Simulation summary

CuAl4GaO8 in R3m, #160 was studied in LDA (remark: doubtful: it includes the strain energy of another functional's geometry), where its formation energy referenced to the F-43m phases of CuGa5O8 and CuAl5O8 equals 17.71 meV/atom.
Within PBEsol, Ag in Fm-3m (-1.5% biaxial strain in the (111) plane) is found to have a density of states within about 0.2 eV of the Fermi energy of 0.259 states/eV per atom, a mean carrier speed at the Fermi energy of 14.28 10⁵ m/s, a free-carrier plasma energy averaged over all directions of 9.253 eV, a free-carrier plasma energy in the ab plane of 9.283 eV, an intraband plasma frequency ω_p (E ∥ c) of 9.194 eV and a bulk resistivity × MFP, directional mean of 8.298 10⁻¹⁶ Ω m². When unstrained Ag (Fm-3m) is measured, the plasma energy is 9.2 eV (optical constants) and the plasma energy is 9.2 eV (Drude fit with constant interband permittivity).